Computed values

| Crystal | Space group | Functional | Remark | Result |
|---|---|---|---|---|
| tetragonal manganese gallium selenide | P-42m, tetragonal | r²SCAN+rVV10 | - | K/G 2.07; speed of longitudinal sound waves 3.92 km s⁻¹; transverse elastic wave velocity vt 2.13 km s⁻¹; mean sound velocity vm 2.37 km s⁻¹; θ_Debye 243 K; minimum phonon thermal conductivity 0.54 W/(m·K) |
| trigonal Cs2PoO3 | P-3, trigonal | r²SCAN+rVV10 | - | effective mass of conduction electrons within the a–b plane 1.0 m0; c-axis electron effective mass 1.7 m0 |
| rhombohedral TlPaS3 | R-3, rhombohedral | r²SCAN+rVV10 | - | bulk modulus (K) 23.0 GPa |
| tetragonal La2PdO2 | I4/mmm, tetragonal | DFT (r2SCAN) | - | lanthanum electric field gradient (Vzz) 5.51 ×10²¹ V/m²; EFG asymmetry (La) 0.00; absolute value of eQV_zz/h at the lanthanum nucleus 27.4 MHz; highest NQR transition frequency for La 5.88 MHz; oxygen electric field gradient (Vzz) 0.67 ×10²¹ V/m²; EFG asymmetry (O) 0.00 |
| triclinic FeSb2F8 | P-1, triclinic | hybrid DFT (HSE06) | - | computed electronic band gap 3.92 eV |
| orthorhombic Nb2W3Mo | Imma, orthorhombic | DFT (r2SCAN) | - | unscreened plasma energy of the conduction electrons 7.32 eV; smallest eigenvalue of the unscreened plasma frequency tensor 7.15 eV; lowest plasmon energy ħω_pl 14.86 eV; LSPR quality factor −ε′/ε″ (λ = 633 nm) 0.19; solar absorptivity of the opaque material 34 %; fraction of daylight transmitted by a 10-nm-thick film 19 % |
| CuSb(PO4)2 | P21/m | DFT (r2SCAN) | - | copper electric field gradient (Vzz) 11.9 ×10²¹ V/m²; EFG asymmetry (Cu) 0.97; absolute value of eQV_zz/h at the copper nucleus 63.2 MHz; highest NQR transition frequency for Cu 36.2 MHz; antimony electric field gradient (Vzz) 4.89 ×10²¹ V/m²; EFG asymmetry (Sb) 0.19 |
| La2RuGe | P21/m | DFT (r2SCAN) | - | DOS(EF) 0.75 per eV per atom |
| monoclinic C8H10N16O5 | C2/c, monoclinic | r²SCAN+rVV10 | - | C 2p PDOS per atom integrated over occupied states 2.3; VBM-referenced center of mass of the occupied C 2p partial DOS -6.21 eV; H 1s PDOS per atom integrated over occupied states 0.4; VBM-referenced center of mass of the occupied H 1s partial DOS -7.54 eV; O 2p PDOS per atom integrated over occupied states 4.5; VBM-referenced center of mass of the occupied O 2p partial DOS -3.50 eV |
| orthorhombic Hf7AuC5 | Cmcm, orthorhombic | DFT (r2SCAN) | - | average Hf Bader charge 1.85 e; average Au Bader charge -2.15 e; average C Bader charge -2.16 e |
| monoclinic Na3Fe2(PO4)3 | C2/c, monoclinic | r²SCAN+U | - | P–O nearest-neighbor distance 1.53 angstrom; Fe–O nearest-neighbor distance 1.91 angstrom; Na–O nearest-neighbor distance 2.37 angstrom |
| NiPS4 | P-1 | r²SCAN+rVV10 | - | phosphorus electric field gradient (Vzz) -1.31 ×10²¹ V/m²; EFG asymmetry (P) 0.40 |
| KBe2P3O10 | C2/c | r²SCAN + SOC | - | r2SCAN+SOC band gap 6.46 eV |
| AlB2-type U2Ti | - | DFT (r2SCAN) | - | DOS(EF) 1.39 per eV per atom |
| La3RhPd2Sn3 | P-62m | DFT (r2SCAN) | - | intensity reflection coefficient at 450 nm 49 %; intensity reflection coefficient at 550 nm 49 %; intensity reflection coefficient at 633 nm 51 %; intensity reflection coefficient at 650 nm 52 % |
| trigonal BaSrPd2In2 | P-3m1, trigonal | DFT (r2SCAN) | - | Bader volume averaged over Ba sites 29.6 Å³; Bader volume averaged over Sr sites 19.8 Å³; Bader volume averaged over Pd sites 31.6 Å³; Bader volume averaged over In sites 29.4 Å³ |
| orthorhombic Cs2SrInSb2 | Ibam, orthorhombic | r²SCAN+rVV10 | - | absolute value of eQV_zz/h at the strontium nucleus 26.9 MHz; highest NQR transition frequency for Sr 4.47 MHz; indium electric field gradient (Vzz) -3.06 ×10²¹ V/m²; EFG asymmetry (In) 0.46; absolute value of eQV_zz/h at the indium nucleus 57.1 MHz; highest NQR transition frequency for In 9.36 MHz |
| orthorhombic Ba3InSb3 | Pnma, orthorhombic | r²SCAN+rVV10 | - | Ba 5p PDOS per atom integrated over occupied states 6.0; VBM-referenced center of mass of the occupied Ba 5p partial DOS -13.60 eV; In 5s PDOS per atom integrated over occupied states 1.2; VBM-referenced center of mass of the occupied In 5s partial DOS -5.88 eV; In 5p PDOS per atom integrated over occupied states 2.1; Sb 5s PDOS per atom integrated over occupied states 1.7 |
| cubic In3Ga | Fm-3m, cubic | DFT (r2SCAN) | - | Bader volume averaged over In sites 25.2 Å³; Bader volume averaged over Ga sites 22.7 Å³ |
| monoclinic Pm2MgTiO6 | P2_1/c, monoclinic | hybrid DFT (HSE06) | 4f levels left out | computed minimum vertical gap between the valence and conduction bands 5.12 eV |
| LiTlPm2S4 | Cmcm | r²SCAN+rVV10 | - | Li–S nearest-neighbor distance 2.36 angstrom; Pm–S nearest-neighbor distance 2.79 angstrom; Tl–S nearest-neighbor distance 3.16 angstrom |
| hexagonal SnVSe2 | P-6m2, hexagonal | DFT (r2SCAN) | - | wavelength of the reflectance dip 490 nm; reflectance at the local minimum of the reflection spectrum 39 % |
| Zr6WGa2 | P-62m | DFT (r2SCAN) | metallic, and in good metals electrons carry most of the heat | K/G 2.72; speed of longitudinal sound waves 4.65 km s⁻¹; transverse elastic wave velocity vt 2.31 km s⁻¹; mean sound velocity vm 2.59 km s⁻¹; θ_Debye 280 K; minimum phonon thermal conductivity 0.68 W/(m·K) |
| hexagonal Sc3Zr3In | P6_3/m, hexagonal | DFT (r2SCAN) | - | B0 74 GPa |